Calculated properties

melt-quenched amorphous InGaZnO4 (quench rate 3 K/ps), Zn atom (bonded to 4 O; 2.42 Å from the defect) (the higher in coupling of 2 such) at interstitial H (charge +1; as a hydroxyl; nearest metals In at 2.3 Å, Zn at 2.4 Å, Zn at 2.4 Å, Ga at 2.7 Å and In at 2.8 Å) / LAK on r2SCAN geometries (remark: such values missed their lab check; a learned potential made the glass; includes a lasting rearrangement of the glass) / C_Q (e²qQ/h) of ⁶⁷Zn 20.6 MHz
the gas-phase ion-pair formation e⁻ + C5F10O → CF3CFC(O)CF3⁻ + CF3⁺ + e⁻, parent molecule: perfluoro(3-methyl-2-butanone) / B2GP-PLYP-D3(BJ)//ωB97X-D3(BJ) (remark: not checked against measurements) / minimum energy thermochemically required for the reaction at 0 K 9.09 eV
bare (100) face of TiN, reaction SiPh(OMe)3 → SiPh(OMe)2* + OMe* (SiPh(OMe)3 = trimethoxy(phenyl)silane), 1.16 nm² cell / optB88-vdW//r2SCAN+rVV10 (remark: not checked against measurements) / ΔE_r for forming the adsorbed products from the non-interacting reactants -1.82 eV
gaseous VOBr2, name: dibromooxovanadium / r2SCAN-D4//ωB97X-D3(BJ) (remark: not checked against measurements) / IE_ad 9.27 eV / vertical electron affinity 2.37 eV / EA (adiabatic) 2.68 eV / vertical electron detachment energy of the anion 2.95 eV
fluorinated In2O3(111) surface of the bixbyite phase at a F coverage of 3.4 nm⁻², reaction In* + 3 F* + Al(CH3)3(g) → In vacancy + InF2(CH3)(g) + AlF(CH3)2(g) at a top In atom (originally bonded to 3 O and 3 F), 1.78 nm² cell / ωB97M-V//r2SCAN+rVV10 (remark: r2SCAN+rVV10 missed its lab check on which materials etch) / overall reaction energy per atom removed 4.90 eV
F/NH-terminated β-Si3N4(0001) (6.0 F/nm², 6.0 NH/nm²), etch step (*N)2(*NH)SiF + HF(g) + H2O(g) → (*N)2SiF2···*NH2 + H2O(g) (HF adding across the Si-N back bond (to *NH), with H2O as the proton's relay), 1.50 nm² cell / r2SCAN+rVV10 / ΔE_ZPE, adsorbed reactant to TS 0.01 eV / zero-point vibrational energy (ZPVE) contribution to the transition state energy relative to isolated reactants 0.18 eV / ZPE correction to the coadsorption energy of both molecules before reaction 0.17 eV / ZPVE term in ΔE_r (sep. reactants → sep. products) 0.16 eV
ferroelectric orthorhombic HfO2, Bi_Hf / r2SCAN with HSE06 band edges (remark: a further charge may be stable; this method missed its lab check) / maximum stable charge state, q_max 1 e / lowest stable charge state -1 e
gas-phase reaction Ru(C2H5)Cp(CO)2 + Si(NH2)4 → Ru(NH2)Cp(CO)2 + Si(NH2)3(CH2CH3), second reactant: a molecular model of an amino group; surface modeled: silicon nitride / r2SCAN-D4//ωB97X-D3(BJ) (remark: not checked against measurements) / ΔH_r(T = 298 K) 99.2 kJ/mol
amorphous MoO3 surface bearing 4.1 OH groups per square nanometer, a model of the native oxide on Mo metal, reaction HfCp2Me2 → Hf(C5H5)2Me* + Me* (HfCp2Me2 = bis(cyclopentadienyl)dimethylhafnium), 1.46 nm² cell, gas at 10 Pa / transition-state theory on HSE06-D3(BJ)//r2SCAN+rVV10 (remark: r2SCAN+rVV10 missed its lab check on sticking probabilities; an upper limit; from a constrained structure, not a true saddle; one patch of a glass that a learned potential made; with estimated vibrations) / log10(net TOF / s⁻¹) at 150 °C, without competing reactions -4.3 / log10(net TOF / s⁻¹) at 250 °C, without competing reactions -3.8 / log10(net TOF / s⁻¹) at 350 °C, without competing reactions -3.5 / log10(net TOF / s⁻¹) at 450 °C, without competing reactions -3.3
the gas-phase reaction NbF3 → NbF2 + F / r2SCAN+rVV10//PBE0-D3(BJ) (remark: not checked against measurements; a ground state's spin is unsure) / ΔH_r(T = 298 K) 560.8 kJ/mol
reaction Al(CH3CH(CH2)CH3)2(hfac)* → Al(CH3CH(CH2)CH3)(hfac)* + CH3CH(CH2)CH3* on Al-terminated θ-CuAl2(001), hfac: hexafluoroacetylacetonate / harmonic transition-state theory on r2SCAN+rVV10//rev-vdW-DF2 (remark: the same calculation in rev-vdW-DF2 missed its lab check on barriers; further bonds break past the saddle) / log10(k_f/s⁻¹) at 200 °C 7.7 / log10(k_f/s⁻¹) at 300 °C 8.7 / log10(k_f/s⁻¹) at 400 °C 9.4 / base-10 logarithm of the per-site reverse rate constant in s⁻¹ at 300 °C and unit coverages 3.8 / log10 of the reaction probability per incident gas molecule at 300 °C 0.0
restructured surface of fluorine-containing amorphous SiO2 following uptake of 1.4 HF per nm², 1.45 nm² cell / HSE06//r2SCAN+rVV10 (remark: a rebuilt layer, which a real surface needn't reach; one patch of a glass that a learned potential made) / valence band maximum of the slab's upper half relative to vacuum -10.00 eV / LUMO level of the upper half of the slab relative to vacuum -2.22 eV